| Compound | Symmetry | Case | Theory | Remark | Result |
|---|---|---|---|---|---|
| WMo3S8 | - | sheet, +1.5% uniaxial strain along a shortest lattice vector | GLLB-SC | - | effective mass of electrons 0.38 m0 |
| Pb2SSe | P4/mmm | -2.4% isotropic strain within the (110) plane | PBEsol+SOC | - | atomic volume 25.7 Å3/atom |
| SnSi5C4Ge2 | P3m1 | +1.5% isotropic strain within the (10-10) plane | PBE | - | cell length c 17.62 Å; ρ 4.182 g/cc; mean NN distance 2.005 Å; shortest Ge–neighbor distance in the first coordination shell 2.289 Å; distance from germanium to the furthest atom in its first coordination sphere 2.436 Å; strain perpendicular to the (10-10) plane -0.795 % |
| GeSb2Te4 (GST124) | - | 2D form, uniaxially strained in-plane by +1%, normal to a shortest lattice vector, remaining dimensions unchanged | PBEsol | - | computed VBM–CBM gap 0.28 eV |
| Ag2F3 | R-3c | - | r2SCAN | - | ρ 5.961 g/cc; mean NN distance 2.279 Å; a-axis length 5.614 Å; cell length c 16.70 Å; average nearest-neighbor distance at the 4-coordinate F site 2.318 Å |
| PtInTl | F-43m | - | PBEsol | - | ρ 12.53 g/cc; mean NN distance 2.808 Å; a-axis length 6.484 Å; average nearest-neighbor distance at the 4-coordinate Tl site 2.808 Å |
| WMo2ReS8 | Pmm2 | +1% uniaxial deformation along [100] | GFN1-xTB (tight binding) | doubtful: it relaxed to a cell whose proportions differ from the given one's by over 8% | atomic volume 17.5 Å3/atom |
| In2PAs | P-4m2 | biaxially strained by +2.25% in the (001) plane, cell otherwise fixed | LDA | - | computed VBM–CBM gap 0.00 eV |
| Al3V3P8 | P-6 | - | PBEsol | - | ρ 2.934 g/cc; mean NN distance 2.308 Å; a-axis length 9.368 Å; cell length c 3.586 Å; average nearest-neighbor distance at the 3-coordinate P site 2.336 Å |
| Cd4Hg2SeTe5 | P3m1 | +2.4% isotropic strain within the (0001) plane | Stillinger-Weber (force field) | - | strain energy 9.176 meV atom⁻¹; average in-plane stress (tensile positive) 1.825 GPa |
| Cd5Zn3Te8 | Cm | - | PBE | - | orientationally averaged effective hole mass (harmonic average) 0.157 m0 |
| Ba3Ti2SnO9 | P4/mmm | under 4 GPa pressure | r2SCAN | - | a-axis length 4.020 Å; cell length c 12.02 Å; ρ 6.585 g/cc; mean NN distance 2.151 Å |